compound	symmetry	theory	formation energy from the elements [eV atom⁻¹]
LaRh<sub>2</sub>B<sub>2</sub>N	I4/mmm	GGA-PBEsol	-1.0